First-principles data

$\mathrm{Sc_{i}}$ in Si (elemental silicon) (charge +1, spin 1, about C3v symmetry, nucleus: Sc with 10 Si at 2.50 to 2.82 Å, part of the defect and with the most spin) was studied in HSE06 (remark: transition-metal guests' couplings missed their lab check; the ground state is unsure; the orbital term is left out, and may be large), where its principal ⁴⁵Sc hyperfine value (smallest in size) equals -12.7 MHz, its principal ⁴⁵Sc hyperfine value (middle in size) equals -12.7 MHz, its principal ⁴⁵Sc hyperfine value (largest in size) equals -24.6 MHz and its core-polarization part of the isotropic ⁴⁵Sc hyperfine coupling equals -38.1 MHz.